Relaxed structures from a DFT study of these cases:
- an N vacancy with added H near the interface of HfO2 on GaN(0001)
- an N vacancy near the interface of HfO2 on GaN(0001)

They can include metastable forms and reference structures, such as a clean host or a free molecule. Learned potentials proposed many of the starting structures, and made any amorphous part.

A periodic cell (Ga75H5Hf36N74O73, charge -2), relaxed in r2SCAN:
263
Lattice="11.4785 0 0 -0.4415 11.47 0 0.3635 -0.1144 23.3649" pbc="T T T"
N 6.709 0.392 0.079
N 8.935 2.57 0.068
N 5.775 3.336 0.071
N 2.565 3.948 0.097
N 10.968 4.703 0.14
N 4.898 6.351 0.1
N 1.831 6.998 0.112
N 10.245 7.849 0.088
N 0.992 10.225 0.115
N 0.554 1.552 0.173
N 6.994 8.611 0.214
N 4.162 9.322 0.207
N 7.998 5.611 0.265
N 9.316 10.898 0.319
N 3.664 0.944 0.37
Ga 4.371 4.538 0.701
Ga 0.548 8.401 0.694
Ga 8.811 9.05 0.716
Ga 8.469 0.817 0.783
Ga 10.72 2.881 0.799
Ga 7.536 3.76 0.773
Ga 1.254 5.235 0.776
Ga 9.822 6.087 0.813
Ga 5.829 10.054 0.847
Ga 2.792 10.565 0.77
Ga 5.385 1.596 0.874
Ga 2.233 2.17 0.875
Ga 6.619 6.832 0.948
Ga 3.555 7.578 0.864
Ga -0.352 11.354 0.98
N 8.44 0.734 2.75
N 7.547 3.792 2.748
N 4.423 4.551 2.7
N 1.329 5.289 2.74
N 0.488 8.366 2.694
N 8.855 9.111 2.717
N 5.354 1.518 2.807
N 2.241 2.225 2.81
N 10.646 2.969 2.769
N 9.741 6.079 2.764
N 6.636 6.833 2.85
N 3.554 7.594 2.797
N 5.802 9.951 2.802
N 2.708 10.641 2.759
N 11.076 11.386 2.875
Ga 6.683 0.25 3.438
Ga 3.581 0.956 3.414
Ga 8.869 2.51 3.409
Ga 5.767 3.316 3.402
Ga 2.675 4.027 3.378
Ga 11.045 4.773 3.384
Ga 7.988 5.564 3.437
Ga 4.857 6.307 3.429
Ga 1.772 7.077 3.384
Ga 10.195 7.868 3.374
Ga 7.107 8.64 3.424
Ga 4.03 9.389 3.407
Ga 0.957 10.114 3.42
Ga 9.281 10.885 3.415
Ga 0.478 1.721 3.455
N 2.673 4.028 5.321
N 11.019 4.785 5.332
N 1.767 7.08 5.342
N 10.171 7.861 5.336
N 6.656 0.223 5.376
N 3.561 0.971 5.364
N 0.459 1.734 5.391
N 8.84 2.504 5.367
N 5.752 3.302 5.355
N 7.957 5.574 5.386
N 4.86 6.332 5.373
N 7.093 8.625 5.38
N 4.006 9.38 5.361
N 0.917 10.136 5.366
N 9.286 10.898 5.366
Ga 1.318 5.271 5.942
Ga 8.421 0.711 6.022
Ga 5.329 1.506 5.991
Ga 2.232 2.256 5.999
Ga 10.607 3.01 6.02
Ga 7.517 3.786 6.021
Ga 4.411 4.558 6.02
Ga 9.73 6.086 6.013
Ga 6.619 6.85 6.037
Ga 3.532 7.604 6.004
Ga 0.446 8.361 5.999
Ga 8.86 9.121 6.045
Ga 5.765 9.902 6.012
Ga 2.681 10.653 6.008
Ga 11.057 11.409 6.005
N 5.331 1.509 7.926
N 2.219 2.268 7.94
N 1.278 5.235 7.853
N 0.429 8.37 7.942
N 2.666 10.663 7.946
N 11.052 11.415 7.949
N 8.418 0.692 7.964
N 10.595 2.996 7.968
N 7.501 3.789 7.97
N 4.384 4.579 7.958
N 9.705 6.095 7.964
N 6.582 6.866 7.996
N 3.492 7.615 7.966
N 8.866 9.123 8.001
N 5.751 9.905 7.95
Ga 3.559 0.997 8.54
Ga 1.711 7.026 8.476
Ga 6.635 0.218 8.595
Ga 0.469 1.72 8.596
Ga 8.822 2.483 8.584
Ga 5.699 3.306 8.606
Ga 2.624 4.063 8.632
Ga 11.005 4.8 8.619
Ga 7.932 5.595 8.605
Ga 7.084 8.66 8.64
Ga 3.991 9.4 8.623
Ga 0.896 10.146 8.601
Ga 4.794 6.348 8.678
Ga 10.183 7.848 8.706
Ga 9.313 10.905 8.662
H 1.301 6.548 9.946
N 3.576 1.052 10.449
N 6.649 0.254 10.53
N 8.794 2.457 10.534
N 5.649 3.36 10.527
N 7.858 5.62 10.548
N 0.905 10.183 10.527
N 0.487 1.723 10.555
N 2.576 4.128 10.576
N 10.867 4.766 10.569
N 4.686 6.455 10.634
N 7.114 8.708 10.579
N 4.046 9.511 10.559
N 9.34 10.918 10.626
N 10.282 7.831 10.672
Ga 7.439 3.783 11.037
Ga 5.325 1.56 11.143
Ga 2.28 2.308 11.103
Ga 10.581 2.97 11.056
Ga 6.526 6.947 11.102
Ga 2.671 10.764 11.075
Ga 8.395 0.665 11.174
Ga 1.144 5.376 11.338
Ga 9.61 6.088 11.328
Ga 3.308 7.834 11.255
Ga 0.711 8.349 11.262
Ga 5.775 9.991 11.271
Ga 11.111 11.409 11.305
Ga 4.28 4.691 11.435
Ga 8.914 9.121 11.355
O 5.349 1.348 12.939
O 10.664 2.763 12.926
O 7.697 3.657 12.87
O 6.479 7.042 12.945
H 8.873 9.192 12.908
O 2.56 10.93 12.887
O 2.487 2.193 12.963
O 8.351 0.632 13.111
O 5.236 4.383 13.079
O 2.923 5.239 13.128
O 0.639 8.561 13.14
O 5.755 10.037 13.141
O 0.353 0.017 13.177
O 9.032 6.105 13.154
O 3.472 8.014 13.229
Hf 1.753 6.847 13.73
Hf 8.906 2.47 13.915
Hf 0.787 1.889 13.983
Hf 6.901 5.284 13.975
Hf 3.93 0.816 14.127
Hf 5.228 8.174 14.187
Hf 1.329 10.066 14.369
O 0.099 5.866 14.617
Hf 4.03 4.587 14.728
Hf 6.979 11.108 14.657
O 5.126 6.269 14.797
O 8.924 4.147 15.05
O 6.937 9.043 14.973
Hf 9.636 6.22 15.054
O 1.965 0.778 15.193
O 3.198 10.437 15.184
O 1.481 3.276 15.316
O 10.478 1.86 15.408
O 5.654 0.41 15.516
O 4.115 2.51 15.497
O 2.554 5.914 15.481
O 1.542 8.195 15.521
O 7.827 1.721 15.559
O 6.087 4.156 15.638
O 7.655 6.422 15.683
O -0.04 10.166 15.848
O 8.642 10.708 15.899
O 9.807 7.96 16.227
O 4.392 8.447 16.198
Hf 0.824 4.903 16.307
Hf 6.048 2.245 16.64
Hf 10.773 0.173 16.67
Hf 7.898 8.786 16.655
O 10.068 5.229 16.819
Hf 9.399 3.141 16.902
Hf 4.304 10.465 16.859
Hf 2.551 2.182 16.975
Hf 3.017 7.24 16.966
O 6.35 10.178 17.131
O 4.648 5.761 17.226
Hf 0.081 8.587 17.197
O 2.489 4.271 17.366
Hf 6.71 5.492 17.363
O 7.546 3.495 17.543
O 0.739 6.557 17.546
O 0.878 1.218 17.577
O 3.568 0.5 17.722
O 11.438 3.667 17.696
O 6.882 7.514 17.942
O 2.058 8.924 17.912
O 9.85 1.45 18.055
O 4.504 2.842 18.095
O 10.682 10.213 18.217
O 6.109 0.882 18.285
O 8.257 9.541 18.677
Hf 3.85 4.741 18.783
Hf 10.493 5.597 18.832
O 8.498 5.819 18.751
O 4.49 9.817 18.841
O 3.152 6.746 19.035
O 10.462 7.64 19.14
Hf 11.562 2.26 19.194
O 5.903 4.913 19.232
Hf 6.431 10.562 19.158
O 2.235 2.676 19.347
Hf 4.341 1.202 19.575
O 10.066 3.705 19.642
Hf 7.978 7.57 19.698
Hf 2.917 8.943 19.72
Hf 9.684 10.477 19.953
O 8.383 0.179 20.427
O 11.42 0.578 20.351
O 2.369 10.707 20.376
O 6.487 8.928 20.453
O 1.413 5.113 20.635
O 5.735 0.087 20.713
O 5.579 2.531 20.658
O 1.382 7.89 20.825
O 3.942 4.71 20.959
O 9.068 8.743 21.016
Hf 6.168 4.435 21.128
O 10.1 5.885 21.067
O 4.034 7.904 21.133
O 6.948 6.461 21.178
O 11.199 9.856 21.24
O 0.238 2.887 21.285
O 7.94 3.432 21.27
Hf 10.868 7.825 21.282
O 2.981 1.469 21.369
Hf 2.187 3.335 21.396
Hf 2.652 6.437 21.396
Hf 7.098 1.344 21.495
Hf 1.463 -0.06 21.627
Hf 9.994 3.923 21.655
Hf 5.822 8.013 22.047
H 8.249 5.734 22.639
H 3.985 0.93 22.715
H 9.78 10.791 22.672

A periodic cell (Ga75H5Hf36N74O73, charge -2), relaxed in r2SCAN:
263
Lattice="11.4785 0 0 -0.4415 11.47 0 0.3635 -0.1144 23.3649" pbc="T T T"
N 6.718 0.447 0.068
N 8.921 2.635 0.091
N 5.752 3.446 0.091
N 10.269 7.89 0.073
N 1.004 10.292 0.101
N 0.591 1.676 0.164
N 2.567 4.039 0.165
N 10.954 4.757 0.175
N 4.874 6.436 0.15
N 1.853 7.075 0.198
N 7.013 8.661 0.211
N 4.165 9.384 0.195
N 3.652 1.032 0.321
N 7.993 5.668 0.279
N 9.333 10.969 0.287
Ga 0.549 8.468 0.707
Ga 8.84 9.103 0.685
Ga 8.476 0.878 0.79
Ga 5.385 1.677 0.835
Ga 10.704 2.956 0.819
Ga 7.524 3.823 0.792
Ga 4.359 4.627 0.756
Ga 1.234 5.309 0.829
Ga 9.817 6.144 0.828
Ga 5.836 10.105 0.839
Ga 2.802 10.641 0.755
Ga 2.249 2.26 0.925
Ga 3.561 7.668 0.928
Ga -0.33 11.454 0.932
Ga 6.624 6.888 0.972
N 8.434 0.789 2.747
N 0.482 8.429 2.705
N 8.853 9.168 2.696
N 2.711 10.708 2.747
N 11.516 -0.013 2.838
N 5.347 1.576 2.78
N 2.245 2.295 2.849
N 10.64 3.032 2.794
N 7.534 3.845 2.764
N 4.408 4.618 2.75
N 1.317 5.354 2.785
N 9.734 6.13 2.783
N 3.55 7.662 2.845
N 5.794 10.004 2.795
N 6.627 6.888 2.869
Ga 6.672 0.305 3.428
Ga 3.583 1.014 3.424
Ga 8.861 2.564 3.417
Ga 5.752 3.367 3.412
Ga 2.657 4.102 3.435
Ga 11.044 4.833 3.427
Ga 7.979 5.615 3.45
Ga 1.762 7.141 3.418
Ga 10.186 7.926 3.374
Ga 7.105 8.7 3.418
Ga 4.024 9.453 3.43
Ga 0.95 10.182 3.406
Ga 9.285 10.939 3.392
Ga 0.472 1.778 3.463
Ga 4.849 6.372 3.473
N 10.146 7.904 5.329
N 9.274 10.943 5.344
N 6.64 0.263 5.368
N 3.55 1.019 5.373
N 0.449 1.781 5.396
N 8.831 2.547 5.373
N 5.732 3.339 5.364
N 2.64 4.101 5.385
N 11.032 4.841 5.382
N 7.938 5.611 5.395
N 4.84 6.381 5.412
N 1.752 7.138 5.368
N 7.072 8.669 5.373
N 3.988 9.42 5.38
N 0.904 10.191 5.351
Ga 11.483 -0.016 5.992
Ga 8.408 0.749 6.009
Ga 5.319 1.543 5.999
Ga 2.218 2.308 6.014
Ga 10.599 3.057 6.028
Ga 7.499 3.82 6.025
Ga 4.4 4.599 6.046
Ga 9.712 6.127 6.012
Ga 6.606 6.893 6.045
Ga 0.423 8.41 5.997
Ga 8.837 9.168 6.026
Ga 5.747 9.941 6.017
Ga 2.665 10.695 6.007
Ga 1.311 5.372 6.059
Ga 3.499 7.645 6.066
N 11.462 -0.01 7.933
N 5.317 1.524 7.933
N 0.354 8.426 7.908
N 2.648 10.68 7.946
N 8.396 0.713 7.951
N 2.207 2.31 7.955
N 10.587 3.033 7.976
N 7.479 3.797 7.973
N 4.376 4.596 7.982
N 1.276 5.375 8.01
N 9.677 6.109 7.955
N 6.573 6.884 8.002
N 3.456 7.628 8.026
N 8.809 9.163 7.977
N 5.721 9.924 7.959
Ga 3.542 1.012 8.531
Ga 6.62 0.229 8.594
Ga 0.456 1.747 8.59
Ga 8.81 2.497 8.572
Ga 5.68 3.316 8.624
Ga 10.988 4.837 8.629
Ga 7.915 5.596 8.595
Ga 10.108 7.878 8.649
Ga 7.049 8.677 8.647
Ga 3.968 9.398 8.629
Ga 0.859 10.179 8.555
Ga 9.288 10.928 8.646
Ga 2.612 4.112 8.662
Ga 4.789 6.362 8.687
Ga 1.632 7.191 8.79
N 3.567 0.993 10.438
N 6.637 0.217 10.532
N 0.484 1.696 10.549
N 8.791 2.429 10.52
N 5.637 3.318 10.55
N 7.884 5.556 10.532
N 0.878 10.13 10.479
N 2.58 4.113 10.598
N 10.871 4.754 10.572
N 4.832 6.354 10.649
N 10.103 7.821 10.618
N 7.068 8.694 10.59
N 4.007 9.426 10.589
N 9.321 10.907 10.611
Ga 10.574 2.943 11.042
Ga 7.432 3.739 11.037
Ga 0.529 8.231 10.963
Ga 5.31 1.518 11.137
Ga 2.285 2.272 11.081
Ga 6.625 6.893 11.117
Ga 2.629 10.701 11.053
Ga 8.382 0.647 11.18
Ga 9.597 6.055 11.313
Ga 5.754 9.973 11.307
Ga 11.103 11.363 11.273
Ga 1.121 5.273 11.388
Ga 3.675 7.713 11.382
Ga 8.848 9.129 11.352
Ga 4.303 4.633 11.518
H 2.346 6.879 11.613
O 5.383 1.282 12.926
O 2.518 2.104 12.928
O 10.688 2.706 12.908
O 7.762 3.598 12.853
O 0.855 8.441 12.852
H 8.865 9.207 12.905
O 2.604 10.868 12.862
O 6.547 6.955 12.961
O 8.37 0.589 13.125
O 5.334 4.29 13.148
O 3.076 5.134 13.127
O 9.061 6.065 13.141
O -0.056 11.386 13.14
O 5.806 9.983 13.176
O 3.62 8.004 13.284
Hf 1.853 6.748 13.618
Hf 0.818 1.8 13.928
Hf 8.948 2.413 13.917
Hf 6.976 5.193 14.011
Hf 3.984 0.725 14.113
Hf 5.352 8.089 14.241
Hf 1.371 9.936 14.266
O 0.14 5.825 14.556
Hf 7.046 11.035 14.698
Hf 4.113 4.522 14.807
O 5.231 6.192 14.851
O 8.914 4.111 15.036
Hf 9.69 6.202 15.026
O 7.06 8.979 14.967
O 2.019 0.737 15.18
O 1.501 3.206 15.213
O 3.206 10.353 15.16
O 10.514 1.8 15.382
O 2.597 5.853 15.417
O 1.537 8.139 15.4
O 5.697 0.313 15.528
O 4.207 2.417 15.481
O 7.859 1.675 15.591
O 6.136 4.082 15.697
O 7.714 6.399 15.739
O 0.032 10.142 15.783
O 8.707 10.66 15.94
Hf 0.857 4.815 16.219
O 9.872 7.924 16.211
O 4.434 8.341 16.202
Hf 10.835 0.129 16.66
Hf 6.105 2.153 16.672
Hf 7.936 8.652 16.692
O 10.111 5.212 16.759
Hf 4.317 10.336 16.83
Hf 2.6 2.051 16.86
Hf 9.413 3.089 16.893
Hf 3.047 7.097 16.96
Hf 0.176 8.543 17.118
O 6.393 10.093 17.107
O 2.552 4.12 17.213
O 4.603 5.623 17.221
Hf 6.682 5.435 17.39
O 0.853 6.491 17.425
O 0.959 1.211 17.641
O 7.574 3.446 17.583
O 11.418 3.613 17.614
O 3.612 0.374 17.703
O 2.162 8.862 17.842
O 9.888 1.418 18.026
O 6.834 7.456 17.998
O 4.395 2.664 18.19
O 10.762 10.16 18.166
O 6.214 0.839 18.316
Hf 10.503 5.597 18.737
O 8.527 5.837 18.672
O 8.328 9.432 18.662
Hf 3.753 4.575 18.82
O 4.548 9.799 18.851
O 3.115 6.623 19.031
O 10.739 7.593 19.099
Hf 6.518 10.473 19.126
Hf 11.578 2.312 19.205
O 5.844 4.788 19.234
O 1.978 3.24 19.482
Hf 4.422 0.968 19.592
O 10.081 3.759 19.603
Hf 2.965 8.842 19.688
Hf 7.966 7.479 19.782
Hf 9.779 10.409 19.904
O 11.511 0.544 20.29
O 8.477 0.101 20.393
O 2.521 10.667 20.37
O 6.561 8.889 20.479
O 5.847 -0.04 20.721
O 5.587 2.394 20.723
O 1.522 7.927 20.895
O 3.888 4.664 20.996
O 9.948 5.94 21.009
O 9.174 8.664 20.952
O 2.89 1.527 21.147
Hf 6.109 4.321 21.139
O 1.246 5.269 21.124
O 4.116 7.868 21.076
O 7.934 3.379 21.241
O 6.892 6.392 21.202
Hf 10.984 7.74 21.242
O 11.285 9.8 21.177
O 11.557 2.845 21.317
Hf 7.187 1.265 21.451
Hf 2.011 3.372 21.535
Hf 2.739 6.423 21.55
Hf 1.096 11.363 21.544
Hf 9.936 3.977 21.636
Hf 5.826 8.017 22.078
H 9.765 10.89 22.638
H 3.967 1.035 22.67
H 8.224 5.784 22.654

A periodic cell (Ga75H5Hf36N74O73, charge -2), relaxed in r2SCAN:
263
Lattice="11.4785 0 0 -0.4415 11.47 0 0.3635 -0.1144 23.3649" pbc="T T T"
N 6.714 0.382 0.093
N 8.938 2.556 0.058
N 5.789 3.299 0.075
N 2.573 3.934 0.094
N 10.974 4.694 0.144
N 4.908 6.326 0.078
N 1.834 6.993 0.11
N 10.246 7.848 0.096
N 0.995 10.215 0.114
N 0.556 1.533 0.177
N 6.996 8.603 0.211
N 4.167 9.307 0.209
N 8.009 5.599 0.264
N 9.323 10.885 0.336
N 3.664 0.927 0.363
Ga 4.382 4.512 0.697
Ga 0.555 8.395 0.701
Ga 8.81 9.041 0.733
Ga 8.476 0.801 0.786
Ga 10.725 2.866 0.795
Ga 7.548 3.744 0.773
Ga 1.267 5.225 0.775
Ga 9.834 6.082 0.821
Ga 2.792 10.546 0.771
Ga 5.386 1.566 0.892
Ga 2.238 2.158 0.871
Ga 6.625 6.823 0.932
Ga 3.564 7.555 0.86
Ga 5.836 10.043 0.85
Ga -0.341 11.333 0.992
N 7.567 3.768 2.746
N 4.442 4.524 2.695
N 1.352 5.268 2.737
N 0.507 8.344 2.697
N 8.874 9.089 2.73
N 8.459 0.713 2.754
N 5.366 1.489 2.818
N 2.259 2.202 2.81
N 10.668 2.947 2.767
N 9.766 6.06 2.769
N 6.654 6.81 2.836
N 3.574 7.57 2.79
N 5.816 9.929 2.802
N 2.72 10.614 2.761
N -0.381 11.36 2.887
Ga 6.703 0.224 3.442
Ga 3.592 0.925 3.419
Ga 8.893 2.487 3.408
Ga 5.787 3.288 3.398
Ga 2.692 4.004 3.382
Ga 11.073 4.75 3.389
Ga 8.008 5.543 3.425
Ga 4.877 6.284 3.422
Ga 1.793 7.055 3.388
Ga 10.221 7.848 3.389
Ga 7.121 8.617 3.418
Ga 4.045 9.365 3.411
Ga 0.974 10.083 3.441
Ga 9.303 10.865 3.423
Ga 0.497 1.696 3.46
N 5.785 3.261 5.35
N 2.7 4.002 5.329
N 11.062 4.756 5.338
N 1.803 7.053 5.337
N 6.688 0.189 5.379
N 3.583 0.929 5.367
N 0.488 1.696 5.398
N 8.88 2.474 5.365
N 7.988 5.543 5.37
N 4.892 6.304 5.363
N 10.209 7.835 5.351
N 7.118 8.599 5.37
N 4.029 9.352 5.364
N 0.943 10.089 5.389
N 9.318 10.875 5.373
Ga 8.452 0.685 6.024
Ga 5.352 1.462 5.982
Ga 2.262 2.221 5.994
Ga 10.646 2.982 6.023
Ga 7.556 3.755 5.999
Ga 4.45 4.528 6
Ga 1.357 5.267 5.974
Ga 9.763 6.052 6.001
Ga 6.655 6.821 6.016
Ga 3.555 7.572 6.021
Ga 8.883 9.096 6.032
Ga 5.789 9.868 6.012
Ga 2.701 10.614 6.029
Ga 11.093 11.368 6.024
Ga 0.494 8.303 6.055
N 5.356 1.449 7.919
N 2.262 2.216 7.933
N 7.554 3.747 7.946
N 4.453 4.539 7.939
N 1.333 5.227 7.881
N 9.741 6.05 7.948
N 8.452 0.669 7.97
N 10.643 2.962 7.979
N 6.648 6.832 7.972
N 3.551 7.579 7.961
N 0.484 8.278 7.997
N 8.876 9.107 7.98
N 5.781 9.871 7.954
N 2.685 10.614 7.975
N 11.098 11.366 7.978
Ga 5.763 3.241 8.542
Ga 6.671 0.175 8.592
Ga 3.586 0.945 8.559
Ga 0.517 1.68 8.602
Ga 8.87 2.456 8.584
Ga 2.675 4.019 8.57
Ga 11.064 4.778 8.6
Ga 7.978 5.551 8.583
Ga 4.865 6.329 8.62
Ga 7.108 8.622 8.638
Ga 4.021 9.35 8.62
Ga 0.921 10.051 8.642
Ga 10.187 7.823 8.658
Ga 9.344 10.873 8.657
Ga 1.806 6.957 8.784
N 6.694 0.209 10.533
N 3.59 0.98 10.481
N 8.863 2.451 10.55
N 5.748 3.245 10.464
N 2.665 4.089 10.499
N 7.932 5.544 10.525
N 0.546 1.685 10.574
N 10.998 4.779 10.566
N 4.873 6.36 10.596
N 10.061 7.838 10.595
N 7.079 8.667 10.587
N 4.067 9.46 10.574
N 0.904 9.998 10.586
N 9.364 10.903 10.622
Ga 10.665 2.983 11.044
Ga 7.5 3.745 11.037
Ga 1.306 5.626 11.005
Ga 2.331 2.303 11.112
Ga 4.437 4.539 11.136
Ga 6.667 6.873 11.142
Ga 2.656 10.667 11.117
Ga 8.439 0.658 11.169
Ga 5.354 1.475 11.152
Ga 9.674 6.052 11.281
Ga 3.656 7.725 11.292
Ga 8.832 9.133 11.349
Ga 5.787 9.962 11.29
Ga 11.148 11.352 11.291
Ga 0.339 8.179 11.367
H 2.109 7.665 11.563
O 10.624 2.833 12.916
O 7.528 3.654 12.907
O 2.268 5.373 12.883
H 8.814 9.236 12.901
O 2.526 11.053 12.898
O 5.406 1.291 12.961
O 2.535 2.406 13.012
O 4.877 4.256 12.95
O 6.451 6.918 12.989
O 8.35 0.64 13.098
O 9.19 6.187 13.064
O 0.352 0.135 13.155
O 0.496 8.807 13.19
O 5.744 9.976 13.155
O 3.509 8.056 13.288
Hf 1.554 7.121 13.754
Hf 8.856 2.503 13.892
Hf 0.737 1.982 13.965
Hf 6.513 5.115 14.062
Hf 3.947 0.88 14.163
Hf 3.379 4.459 14.302
Hf 5.239 8.046 14.251
Hf 1.271 10.249 14.396
O 4.766 6.058 14.641
Hf 6.913 11.129 14.611
O 11.462 6.048 14.657
O 8.959 4.157 15.032
Hf 9.457 6.239 14.987
O 6.892 9.077 15.018
O 1.907 0.896 15.189
O 1.514 3.488 15.176
O 3.136 10.541 15.222
O 10.496 1.908 15.377
O 2.422 5.994 15.401
O 5.627 0.451 15.548
O 7.801 1.773 15.529
O 4.033 2.575 15.456
O 1.498 8.317 15.511
O 7.454 6.373 15.565
O 6.093 4.141 15.775
O -0.117 10.235 15.845
O 8.592 10.806 15.89
O 9.725 8 16.224
O 4.362 8.461 16.177
Hf 0.72 5.022 16.294
Hf 10.745 0.253 16.684
Hf 6.039 2.285 16.678
Hf 7.904 8.942 16.688
O 9.974 5.306 16.839
Hf 9.382 3.195 16.885
Hf 2.99 7.233 16.942
Hf 4.258 10.48 16.877
Hf 2.561 2.274 16.999
Hf 0.025 8.645 17.163
O 6.291 10.236 17.179
O 2.444 4.394 17.348
O 4.687 5.923 17.29
Hf 6.717 5.519 17.398
O 0.688 6.635 17.539
O 0.874 1.283 17.554
O 7.567 3.5 17.6
O 11.401 3.698 17.631
O 3.566 0.579 17.722
O 6.961 7.563 17.903
O 2.052 8.963 17.879
O 9.835 1.501 18.057
O 4.465 2.903 18.083
O 10.65 10.252 18.215
O 6.115 0.968 18.348
O 8.226 9.647 18.706
Hf 3.844 4.817 18.757
Hf 10.427 5.648 18.843
O 8.443 5.825 18.822
O 4.448 9.899 18.872
O 3.074 6.785 19.031
Hf 11.561 2.316 19.185
O 5.888 4.928 19.243
O 10.363 7.682 19.152
Hf 6.401 10.634 19.201
O 2.202 2.748 19.322
Hf 4.341 1.244 19.598
O 10.091 3.755 19.651
Hf 7.975 7.633 19.699
Hf 2.876 8.973 19.706
Hf 9.661 10.547 19.971
O 11.435 0.619 20.314
O 6.461 8.964 20.448
O 2.341 10.731 20.389
O 8.37 0.247 20.464
O 5.557 2.585 20.678
O 1.357 5.149 20.673
O 5.716 0.142 20.759
O 1.337 7.938 20.824
O 3.904 4.765 20.935
O 9.041 8.809 21.037
Hf 6.158 4.49 21.137
O 10.085 5.924 21.09
O 4.013 7.933 21.113
O 6.938 6.505 21.166
O 2.969 1.511 21.347
O 0.24 2.895 21.294
O 7.935 3.49 21.281
Hf 10.83 7.873 21.3
O 11.165 9.913 21.265
Hf 2.185 3.38 21.387
Hf 2.611 6.478 21.382
Hf 7.084 1.414 21.539
Hf 1.446 -0.019 21.635
Hf 10.006 3.955 21.668
Hf 5.8 8.034 22.038
H 8.272 5.723 22.638
H 4.003 0.91 22.709
H 9.796 10.759 22.69
